rock-salt AlP [Fm-3m] was studied in GGA-PBEsol, where its density of states at the Fermi level equals 0.341 states/eV per atom, its Fermi velocity averaged over the Fermi surface equals 6.517 10⁵ m/s, its G$_{VRH}$ equals 47.89 GPa, its modulus of elasticity (Hill average) equals 125.3 GPa, its E − E$_{WZ}$ equals 204.3 meV atom⁻¹ and its Poisson's ratio (Hill) equals 0.308. Within GGA-PBE, tetragonal WGeSi [I4mm] is found to have a density of states at the Fermi level of 0.143 states/eV per atom.